crystal	symmetry	case	theory	density of states at the Fermi level [states/(eV atom)]
zirconium nitride (ZrN)	Fm-3m	freestanding 2.29 nm (100) film, number of atomic layers N = 10	PBEsol on rescaled r²SCAN geometries	0.329